Calculated properties

Zr2AlC MAX phase [P63/mmc]; r²SCAN; density of states within about 0.2 eV of the Fermi level: 0.295 states/eV per atom
ordered PdGe0.5Si0.5 [Pmn21], +1.5% biaxial strain in the (001) plane, other dimensions held; PBE; density of states within about 0.2 eV of the Fermi level: 0.263 states/eV per atom; energy relative to the unstrained cell: 6.110 meV/atom; mean in-plane stress, positive in tension: 3.925 GPa
Ni6TlAlN2 [P4/mmm]; PBEsol; density of states within about 0.2 eV of the Fermi level: 0.552 states/eV per atom
CrMoB8 [C2/m], +3% biaxial strain in the (010) plane; PBEsol; density of states within about 0.2 eV of the Fermi level: 0.090 states/eV per atom; energy relative to the unstrained cell: 32.90 meV/atom; mean in-plane stress, positive in tension: 21.66 GPa
ordered Ta0.5Nb0.5Ru [P4/mmm], -0.8% biaxial strain in the (001) plane; PBEsol; density of states within about 0.2 eV of the Fermi level: 0.863 states/eV per atom; mean Fermi velocity: 4.084 10⁵ m/s; mean in-plane stress, positive in tension: -2.655 GPa
tetragonal BaFe2As2 [I4/mmm], +3% biaxial strain in the (001) plane, other dimensions held; PBE; density of states within about 0.2 eV of the Fermi level: 0.564 states/eV per atom
copper gallium telluride [C2/m], on the lattice of CuInTe2; rSCAN; density of states within about 0.2 eV of the Fermi level: 0.677 states/eV per atom; mean Fermi velocity: 5.700 10⁵ m/s
PtFeCo3Ni3 [P4mm], -1.5% biaxial strain in the (001) plane, other dimensions held; PBE; density of states within about 0.2 eV of the Fermi level: 1.125 states/eV per atom; spin polarisation near the Fermi level: -63.37 %; largest spin moment on one atom: 2.690 μB; mean in-plane stress, positive in tension: -7.327 GPa
AlCu [P4/mmm], +2.25% biaxial strain in the (001) plane; r²SCAN; density of states within about 0.2 eV of the Fermi level: 0.279 states/eV per atom; mean Fermi velocity: 9.010 10⁵ m/s; mean in-plane stress, positive in tension: 0.849 GPa
copper; LDA; density of states within about 0.2 eV of the Fermi level: 0.287 states/eV per atom; mean Fermi velocity: 11.19 10⁵ m/s; Drude plasma energy (mean over directions): 9.301 eV; resistivity times mean free path, ρλ (mean over directions): 6.396 10⁻¹⁶ Ω m² [measured: plasma energy 8.7 eV (Drude fit with constant interband permittivity)]
ordered W0.5Mo0.5Te2, two-dimensional crystal, +2% biaxial strain in its plane; PBEsol (remark: doubtful); density of states within about 0.2 eV of the Fermi level: 0.182 states/eV per atom
zinc blende nickel monoxide; AM05; density of states within about 0.2 eV of the Fermi level: 0.899 states/eV per atom; mean Fermi velocity: 2.679 10⁵ m/s; spin polarisation near the Fermi level: -44.57 %; largest spin moment on one atom: 1.343 μB [measured: NiO (Fm-3m): ordered moment 1.81 μB (single crystal, for Ni, form factor extrapolated to Q = 0, neutron diffraction)]